Simulation summary

At the PBEsol on HSE06 geometries level, a Fe atom occupying a Si lattice site (Fe_Si) in β-silicon carbide (3C polytype, charge +2, spin 1, about Td symmetry, nucleus: C with 1 Fe at 1.91 Å and 3 Si at 1.92 Å, 1.91 Å from the atom with the most spin, mean of 4 alike) (remark: may be spin-contaminated) shows an isotropic ¹³C hyperfine coupling constant of -6.91 MHz, an anisotropic ¹³C HFC A_aniso (A∥ = A_iso + 2A_aniso) of -2.20 MHz and a net unpaired spin inside the atomic Voronoi polyhedron of -0.003 electrons.